{"compound": "Ba4CaMg3", "space_group": "Pmmm", "method": "r2SCAN meta-GGA", "electron phonon coupling lambda": 0.41, "three lowest branches share of lambda [%]": 29, "superconducting temperature [K]": 0.14, "superconducting temperature anisotropic [K]": 0.14, "superconducting temperature by McMillan's formula [K]": 0.17, "superconducting temperature by Allen and Dynes formula [K]": 0.17}
{"compound": "Hf4AlSnC2", "space_group": "P-6m2", "method": "r2SCAN meta-GGA", "electron phonon coupling lambda": 0.28, "three lowest branches share of lambda [%]": 24, "superconducting temperature [K]": 0.00, "superconducting temperature anisotropic [K]": 0.00, "Sommerfeld coefficient with phonon enhancement [mJ/(K² mol of formula units)]": 6.6, "states of both spins at Fermi level [per eV per atom]": 0.27}
{"compound": "Y3Ni6Al2", "space_group": "Im-3m", "method": "r2SCAN meta-GGA", "electron phonon coupling lambda": 0.29, "three lowest branches share of lambda [%]": 7, "superconducting temperature [K]": 0.00, "superconducting temperature anisotropic [K]": 0.00, "Sommerfeld coefficient with phonon enhancement [mJ/(K² mol of formula units)]": 17, "states of both spins at Fermi level [per eV per atom]": 0.51}
{"compound": "cuprostibite (Cu2Sb)", "expt.": "superconducting temperature = 0.085 K", "method": "PBEsol+SOC", "electron phonon coupling lambda": 0.32, "three lowest branches share of lambda [%]": 30, "superconducting temperature [K]": 0.00, "superconducting temperature anisotropic [K]": 0.00, "Sommerfeld coefficient with phonon enhancement [mJ/(K² mol of formula units)]": 2.7, "states of both spins at Fermi level [per eV per atom]": 0.29}